First-principles data

Compound & Space group & Functional & Magnetization M [μ_B/atom] \\
\hline
Li₇AlNb₂O₁₀ & P1̄ & r²SCAN & 0.00 \\
Y2Pd & Pnma & r²SCAN & 0.00 \\